Computed values

According to ωB97M-V/SMD//B3LYP-D4, the transition state of the first step in aqueous-phase Si-Ge cleavage of the SiGe model compound Si(GeH3)(OH)2-GeH3 by F⁻ (6 further explicit waters, etchant at 1 mol/L, associative path; at this point: Si-F forms) has a Wiberg bond index of the Si–Ge bond to the leaving group of 0.90, an intrinsic atomic orbital (IAO) charge on the Si center of 1.19 e, an intrinsic atomic orbital (IAO) charge of the departing germanium of 0.16 e and a Wiberg bond order of the Si–F bond being formed of 0.20.

According to ωB97M-V/SMD//B3LYP-D4, the second transition state of F⁻ attack on the SiGe model cluster Si(GeH3)(OH)2-GeH3 in aqueous solution (Si–Ge cleavage pathway) (4 further explicit waters, etchant at 1 mol/L, associative path; at this point: Si-Ge breaks) has a Wiberg bond index of the Si–Ge bond to the leaving group of 0.32, an intrinsic atomic orbital (IAO) charge on the Si center of 1.49 e and an intrinsic atomic orbital (IAO) charge of the departing germanium of -0.29 e.

According to ωB97M-V/SMD//B3LYP-D4, the first intermediate in the aqueous oxidation of the Si-Ge bond of SiH(OH)2-GeH3 (a cluster model of SiGe) by H2O2 with F⁻ (3 further explicit waters, etchant at 1 mol/L, its parts already together, multistep oxidation; at this point: adduct) has a Wiberg bond index of the Si–Ge bond to the leaving group of 0.87, an intrinsic atomic orbital (IAO) charge on the Si center of 1.32 e, an intrinsic atomic orbital (IAO) charge of the departing germanium of 0.09 e and a bond order (Wiberg) of the new Si–F linkage of 0.42.

According to ωB97M-V/SMD//B3LYP-D4, the second transition state in the aqueous oxidation of the Si-Ge bond of SiH2(OH)-GeH3 (a cluster model of SiGe) by H2O2 with HCl (3 further explicit waters, etchant at 1 mol/L, its parts already together, multistep oxidation; at this point: Ge-O forms, Si-Ge breaks, O-O breaks and 2 H transfers) has a Wiberg bond index of the Si–Ge bond to the leaving group of 0.69, an intrinsic atomic orbital (IAO) charge on the Si center of 1.02 e and an intrinsic atomic orbital (IAO) charge of the departing germanium of 0.17 e.

At the ωB97M-V/SMD//B3LYP-D4 level, the intermediate in the aqueous oxidation of the Si-Ge bond of SiF3-Ge(SiH3)3 (a cluster model of SiGe) by H2O2 (3 further explicit waters, etchant at 1 mol/L, multistep oxidation; at this point: adduct) shows a Wiberg bond index of the Si–Ge bond to the leaving group of 0.82, an intrinsic atomic orbital (IAO) charge on the Si center of 1.71 e, an intrinsic atomic orbital (IAO) charge of the departing germanium of -0.39 e and a bond order (Wiberg) of the new Si–O linkage of 0.52.

At the ωB97M-V/SMD//B3LYP-D4 level, the second transition state (TS2) of Si–Ge bond oxidation by the HO2⁻ anion in water, Si(OH)F2–GeH3 SiGe model cluster (3 further explicit waters, etchant at 1 mol/L, multistep oxidation; at this point: Ge-O forms, Si-Ge breaks, O-O breaks and H transfer) shows a Wiberg bond index of the Si–Ge bond to the leaving group of 0.60, an intrinsic atomic orbital (IAO) charge on the Si center of 1.75 e and an intrinsic atomic orbital (IAO) charge of the departing germanium of 0.08 e.

According to ωB97M-V/SMD//B3LYP-D4, the first transition state in aqueous cleavage of the Si-Ge bond of SiH(GeH3)2-GeH3 (cluster model of SiGe) by OH⁻ with N(CH3)4⁺ (3 further explicit waters, etchant at 1 mol/L, its parts already together, associative path; at this point: Si-O forms) has a Wiberg bond index of the Si–Ge bond to the leaving group of 0.98, an intrinsic atomic orbital (IAO) charge on the Si center of 0.27 e, an intrinsic atomic orbital (IAO) charge of the departing germanium of 0.23 e and a Wiberg bond order of the Si–O bond being formed of 0.14.

According to ωB97M-V/SMD//B3LYP-D4, the second transition state in the aqueous oxidation of the Si-Ge bond of Si(OH)3-GeH3 (a cluster model of SiGe) by H2O2 with HF (3 further explicit waters, etchant at 1 mol/L, its parts already together, multistep oxidation; at this point: Ge-O forms, Si-Ge breaks, O-O breaks and 3 H transfers) has a Wiberg bond index of the Si–Ge bond to the leaving group of 0.60, an intrinsic atomic orbital (IAO) charge on the Si center of 1.67 e and an intrinsic atomic orbital (IAO) charge of the departing germanium of 0.08 e.

According to ωB97M-V/SMD//B3LYP-D4, the first transition state in the aqueous cleavage of the Si-Ge bond of Si(GeH3)(OH)2-GeH3 (a cluster model of SiGe) by OH⁻ (2 further explicit waters, etchant at 1 mol/L, associative path; at this point: Si-O forms) has a Wiberg bond index of the Si–Ge bond to the leaving group of 0.91, an intrinsic atomic orbital (IAO) charge on the Si center of 1.16 e, an intrinsic atomic orbital (IAO) charge of the departing germanium of 0.17 e and a Wiberg bond order of the Si–O bond being formed of 0.14.